When the (001) face of orthorhombic Na3BrI2 (space group #71) (thickness t = 13.3 Å) is calculated with MACE-MPA-0 (machine-learned potential), the surface energy is 0.19 J/m2.
We ran HSE06 on the (100) face of tetragonal AlPt2MgCa (space group #119) (thickness t = 10.2 Å) (remark: doubtful: it includes the strain energy of another functional's geometry) and found that its surface energy is 1.10 J/m2.
We ran SOGGA on the (001) face of monoclinic PtIr2Ge4 (space group #12) (thickness t = 5.6 Å) (remark: doubtful: it includes the strain energy of another functional's geometry) and found that its surface energy is 1.51 J/m2.
When the (11-20) surface of Sc2TeSe (space group P-6m2) (5.8 Å film) is calculated with WC (remark: doubtful: it includes the strain energy of another functional's geometry), the surface energy is 0.97 J/m2.
When the (100) face of orthorhombic PtUGe (space group #44) (thickness t = 8.7 Å) is calculated with PBEsol, the surface energy is 1.69 J/m2.
When the (10-10) face of hexagonal Zn6HfSc2 (space group #191) (thickness t = 19.3 Å) is calculated with MS-PBEl (remark: doubtful: it includes the strain energy of another functional's geometry), the surface energy is 1.56 J/m2.
When the (100) face of tetragonal CoRhScSi2 (space group #119) (thickness t = 7.7 Å) is calculated with optPBE-vdW (remark: doubtful: it includes the strain energy of another functional's geometry), the surface energy is 2.12 J/m2.
When the (010) face of monoclinic Al3GaP2Sb2 (space group #8) (thickness t = 8.2 Å) is calculated with HSE06, the surface energy is 0.66 J/m2.